Calculated properties

crystal & case & functional & remark & result \\
\hline
the gas-phase protolysis Ta(NH2)2I3 + NH3 → Ta(NH2)3I2 + HI & - & ωB97M-V//ωB97X-D3(BJ) & this method missed its lab check on transition metals' reaction enthalpies & ΔH of reaction at 298 K 29.3 kJ/mol; Gibbs free energy of reaction at 100 °C and 1 bar 29.5 kJ/mol; Gibbs free energy of reaction at 200 °C and 1 bar 29.0 kJ/mol; Gibbs free energy of reaction at 300 °C and 1 bar 28.2 kJ/mol; Gibbs free energy of reaction at 400 °C and 1 bar 27.1 kJ/mol \\
the gas-phase ligand exchange CuCl + Ga(CH3)3 → Cu(CH3) + Ga(CH3)2Cl & - & r2SCAN-D4//ωB97X-D3(BJ) & not checked against measurements & ΔH of reaction at 298 K -25.0 kJ/mol \\
gas-phase reaction Si(CH3)3(N(CH3)2) + CH3SH → Si(CH3)3(SCH3) + HN(CH3)2 & - & ωB97M-V//ωB97X-D3(BJ) & - & ΔH of reaction at 298 K -4.3 kJ/mol; Gibbs free energy of reaction at 100 °C and 1 bar -6.1 kJ/mol; Gibbs free energy of reaction at 200 °C and 1 bar -6.5 kJ/mol; Gibbs free energy of reaction at 300 °C and 1 bar -6.9 kJ/mol; Gibbs free energy of reaction at 400 °C and 1 bar -7.2 kJ/mol \\
Rh(CH3O)Cl2 + CH3OH → Rh(CH3O)2Cl + HCl (gas-phase protonolysis) & - & PW6B95-D3(BJ)//ωB97X-D3(BJ) & the same calculation in ωB97M-V missed its lab check on transition metals' reaction enthalpies & ΔH of reaction at 298 K 30.0 kJ/mol \\
abstraction reaction GaF3 + SiCl3 → GaF2 + SiCl3F in the gas phase & - & PBE0-D3(BJ)//ωB97X-D3(BJ) & - & ΔH of reaction at 298 K -125.7 kJ/mol \\
vapor-phase conversion of ScBr3 and SiCl4 into ScBr2Cl and SiBrCl3 by exchange of ligands & - & PBE0-D3(BJ)//ωB97X-D3(BJ) & not checked against measurements & ΔH of reaction at 298 K 7.0 kJ/mol \\
vapor-phase conversion of Co(CH2CHCH2)(CO)3 and SiH(CH3)3 into CoH(CO)3 and Si(CH2CHCH2)(CH3)3 by exchange of ligands & - & PBE0-D3(BJ)//ωB97X-D3(BJ) & not checked against measurements & ΔH of reaction at 298 K 58.7 kJ/mol \\
gas-phase ligand exchange ScCp2Cl + AlH3 → ScHCpCl + AlH2Cp & - & PW6B95-D3(BJ)//ωB97X-D3(BJ) & not checked against measurements & ΔH of reaction at 298 K 131.9 kJ/mol \\
the gas-phase protolysis Si(OCH3)4 + CH3CH2OH → Si(OCH2CH3)(OCH3)3 + CH3OH & - & PBE0-D3(BJ)//ωB97X-D3(BJ) & - & ΔH of reaction at 298 K -1.7 kJ/mol \\
the gas-phase protolysis SiHI2NH2 + NH3 → SiI2(NH2)2 + H2 & - & ωB97M-V//ωB97X-D3(BJ) & - & ΔH of reaction at 298 K -66.1 kJ/mol; Gibbs free energy of reaction at 100 °C and 1 bar -50.7 kJ/mol; Gibbs free energy of reaction at 200 °C and 1 bar -47.2 kJ/mol; Gibbs free energy of reaction at 300 °C and 1 bar -44.1 kJ/mol; Gibbs free energy of reaction at 400 °C and 1 bar -41.4 kJ/mol \\
protonolysis reaction Al(CH3)2Cl + (CH3)2NNH2 → Al(CH3N(CH3)NH)(CH3)Cl + CH4 in the gas phase & - & CCSD(T)//ωB97X-D3(BJ) & - & ΔH of reaction at 298 K -117.4 kJ/mol \\
the gas-phase protolysis NbCl4F + HF → NbCl3F2 + HCl & - & ωB97M-V//ωB97X-D3(BJ) & this method missed its lab check on transition metals' reaction enthalpies & ΔH of reaction at 298 K -37.5 kJ/mol; Gibbs free energy of reaction at 100 °C and 1 bar -36.8 kJ/mol; Gibbs free energy of reaction at 200 °C and 1 bar -36.6 kJ/mol; Gibbs free energy of reaction at 300 °C and 1 bar -36.5 kJ/mol; Gibbs free energy of reaction at 400 °C and 1 bar -36.3 kJ/mol \\
gas-phase ligand transfer Sn(N(CH3)2)4 + BH3 -> SnH(N(CH3)2)3 + BH2N(CH3)2 & - & PBE0-D3(BJ)//ωB97X-D3(BJ) & not checked against measurements & ΔH of reaction at 298 K -170.9 kJ/mol \\
oxidative addition [Rh(Me-amd)(CO)2] + CH4 → [RhH(Me-amd)(CH3)(CO)2] in the gas phase & Me-amd: N,N'-dimethylacetamidinate & ωB97M-V//ωB97X-D3(BJ) & this method missed its lab check on transition metals' reaction enthalpies & ΔH of reaction at 298 K 99.9 kJ/mol; Gibbs free energy of reaction at 100 °C and 1 bar 150.1 kJ/mol; Gibbs free energy of reaction at 200 °C and 1 bar 164.0 kJ/mol; Gibbs free energy of reaction at 300 °C and 1 bar 177.6 kJ/mol; Gibbs free energy of reaction at 400 °C and 1 bar 191.1 kJ/mol \\
GaF3 + CH3CH2OH → Ga(CH3CH2O)F2 + HF (gas-phase protonolysis) & - & PW6B95-D3(BJ)//ωB97X-D3(BJ) & - & ΔH of reaction at 298 K 14.9 kJ/mol \\
gas-phase reaction Hf(CH3O)(MeCp)2(CH3) + cyclo[OSiH2OSiH2] → Hf(OSiH2OSiH2(cyclo[C(CH3)CHCHCHCH]))(CH3O)(MeCp)(CH3) & second reactant: a molecular model of a siloxane ring of two Si; surface modeled: silica & ωB97M-V//ωB97X-D3(BJ) & not checked against measurements & ΔH of reaction at 298 K -69.7 kJ/mol; Gibbs free energy of reaction at 100 °C and 1 bar -16.7 kJ/mol; Gibbs free energy of reaction at 200 °C and 1 bar -0.6 kJ/mol; Gibbs free energy of reaction at 300 °C and 1 bar 15.5 kJ/mol; Gibbs free energy of reaction at 400 °C and 1 bar 31.8 kJ/mol \\
gas-phase oxidative-addition pathway from RhCl3 + Cl2 to RhCl5 & - & CCSD(T)//ωB97X-D3(BJ) & the same calculation in ωB97M-V missed its lab check on transition metals' reaction enthalpies; a ground state's spin is unsure; the path may end in a higher isomer of the product & ΔH of reaction at 298 K -30.3 kJ/mol \\
gas-phase protonolysis MoOF4 + CH3CH(CH3)OH → MoO(CH3CH(CH3)O)F3 + HF & - & r2SCAN-D4//ωB97X-D3(BJ) & the same calculation in ωB97M-V missed its lab check on transition metals' reaction enthalpies & ΔH of reaction at 298 K -10.6 kJ/mol \\
gas-phase ligand transfer Zr(N(CH3)2)4 + Si2H6 -> ZrH(N(CH3)2)3 + CH3N(CH3)SiH2SiH3 & - & PW6B95-D3(BJ)//ωB97X-D3(BJ) & not checked against measurements & ΔH of reaction at 298 K 53.4 kJ/mol \\
Ta(NH2)2F3 + NH3 → Ta(NH2)3F2 + HF (gas-phase protonolysis) & - & r2SCAN-D4//ωB97X-D3(BJ) & the same calculation in ωB97M-V missed its lab check on transition metals' reaction enthalpies & ΔH of reaction at 298 K 98.0 kJ/mol \\
homogeneous gas reaction RuOF4 + H2S → Ru(OH)(SH)F4 (addition route) & - & PW6B95-D3(BJ)//ωB97X-D3(BJ) & not checked against measurements; spin-contaminated & ΔH of reaction at 298 K -40.3 kJ/mol \\
gas-phase protonolysis Sc(N(CH3)2)3 + HI → Sc(N(CH3)2)2I + HN(CH3)2 & - & ωB97M-V//ωB97X-D3(BJ) & this method missed its lab check on transition metals' reaction enthalpies & ΔH of reaction at 298 K -122.0 kJ/mol; Gibbs free energy of reaction at 100 °C and 1 bar -133.9 kJ/mol; Gibbs free energy of reaction at 200 °C and 1 bar -137.1 kJ/mol; Gibbs free energy of reaction at 300 °C and 1 bar -140.1 kJ/mol; Gibbs free energy of reaction at 400 °C and 1 bar -142.9 kJ/mol \\
gas-phase protolysis SiH(N(CH3)2)3 + HI → SiI(N(CH3)2)3 + H2 & - & r2SCAN-D4//ωB97X-D3(BJ) & - & ΔH of reaction at 298 K -95.0 kJ/mol \\
the gas-phase protolysis Sc(CH3O)Br2 + CH3OH → Sc(CH3O)2Br + HBr & - & CCSD(T)//ωB97X-D3(BJ) & the same calculation in ωB97M-V missed its lab check on transition metals' reaction enthalpies & ΔH of reaction at 298 K 28.3 kJ/mol \\
vapor-phase conversion of WH2F4 and BH3 into WH3F3 and BH2F by exchange of ligands & - & PBE0-D3(BJ)//ωB97X-D3(BJ) & not checked against measurements & ΔH of reaction at 298 K -64.8 kJ/mol \\
exchange reaction ZrCl4(g) + Al(N(CH3)2)3(g) → Zr(N(CH3)2)Cl3(g) + Al(N(CH3)2)2Cl(g) & - & r2SCAN-D4//ωB97X-D3(BJ) & not checked against measurements & ΔH of reaction at 298 K -22.8 kJ/mol \\
vapor-phase conversion of HfH(CH3O)3 and BH3 into HfH2(CH3O)2 and BH2OCH3 by exchange of ligands & - & ωB97M-V//ωB97X-D3(BJ) & not checked against measurements & ΔH of reaction at 298 K 25.9 kJ/mol; Gibbs free energy of reaction at 100 °C and 1 bar 15.6 kJ/mol; Gibbs free energy of reaction at 200 °C and 1 bar 11.7 kJ/mol; Gibbs free energy of reaction at 300 °C and 1 bar 7.6 kJ/mol; Gibbs free energy of reaction at 400 °C and 1 bar 3.4 kJ/mol \\
vapor-phase conversion of Ga(CH3)3 and BBr3 into Ga(CH3)2Br and BBr2CH3 by exchange of ligands & - & PW6B95-D3(BJ)//ωB97X-D3(BJ) & not checked against measurements & ΔH of reaction at 298 K -113.0 kJ/mol \\
the gas-phase oxidative addition Rh(Me-amd)(CO) + H2S → RhH(Me-amd)(SH)(CO) & Me-amd: N,N'-dimethylacetamidinate & ωB97M-V//ωB97X-D3(BJ) & this method missed its lab check on transition metals' reaction enthalpies & ΔH of reaction at 298 K -117.0 kJ/mol; Gibbs free energy of reaction at 100 °C and 1 bar -58.7 kJ/mol; Gibbs free energy of reaction at 200 °C and 1 bar -42.7 kJ/mol; Gibbs free energy of reaction at 300 °C and 1 bar -26.9 kJ/mol; Gibbs free energy of reaction at 400 °C and 1 bar -11.3 kJ/mol \\
the gas-phase ligand exchange RuHF4 + AlH3 → RuH2F3 + AlH2F & - & PBE0-D3(BJ)//ωB97X-D3(BJ) & not checked against measurements; a species has a lower, rearranged form; a species is a high-lying doublet, not what would really form & ΔH of reaction at 298 K -82.6 kJ/mol \\
the gas-phase abstraction Cu(P(CH3)3)(acac) + CH3 → Cu(CH3C(O)CHC(CH2)O)(P(CH3)3) + CH4 & acac: acetylacetonate & PW6B95-D3(BJ)//ωB97X-D3(BJ) & the same calculation in ωB97M-V missed its lab check on transition metals' reaction enthalpies & ΔH of reaction at 298 K -51.0 kJ/mol \\
vapor-phase conversion of SiF(CH3)3 and Al(CH3)3 into Si(CH3)4 and Al(CH3)2F by exchange of ligands & - & CCSD(T)//ωB97X-D3(BJ) & not checked against measurements & ΔH of reaction at 298 K -46.0 kJ/mol \\